First-principles data

CaY2Au3 in P4/mmm by DFT-PBEsol → formation energy -0.83 eV per atom
YPd2Ga in Fm-3m by DFT-r2SCAN → formation energy -0.82 eV per atom
Al4NPSb2 in Pm by DFT-HSE06 (remark: doubtful: it includes the strain energy of another functional's geometry) → formation energy -0.40 eV per atom
InGa2Sb3 in Pmm2 by revTPSS (remark: doubtful: it includes the strain energy of another functional's geometry) → formation energy -0.06 eV per atom
BaAu2SiTe3Se in P1 by DFT-r2SCAN → formation energy -0.67 eV per atom
ordered Sn0.5Ge0.5Pb3 in P3m1 by DFT-HSE06 → formation energy 0.28 eV per atom
Ba3SiO5 in I4/mcm by DFT-HSE06 (remark: doubtful: it includes the strain energy of another functional's geometry) → formation energy -2.97 eV per atom
Hf4AsN2S in P-6m2 by r2SCAN+SOC → formation energy -1.53 eV per atom